| Formula | Case | Method | Remark | Result |
|---|---|---|---|---|
| zincblende Si0.5Ge0.5 | F_{i}-Sb_{Si} pair, an ordered alloy, charge 0, atom: Sb with 1 F at 2.57 Å and 4 Ge at 2.59 to 2.64 Å, part of the defect | PBEsol ΔSCF on r²SCAN geometries | such values missed their lab check, which had only other elements; one k-point can split like atoms by about 0.3 eV | core-level Sb 3d binding-energy shift (relative to Sb on Si's site at charge +1) -0.34 eV |
| 3C-GaP | Sb_{Ga}, charge +2, atom: Sb with 4 P at 2.49 Å, part of the defect | r²SCAN ΔSCF | such values missed their lab check, which had only other elements; one k-point can split like atoms by about 0.3 eV | core-level Sb 3d binding-energy shift (relative to Sb on Ga's site at charge 0) 1.93 eV; initial-state part of the Sb 3d shift (relative to Sb on Ga's site at charge 0) 1.95 eV; final-state (screening) part of the Sb 3d shift (relative to Sb on Ga's site at charge 0) -0.02 eV |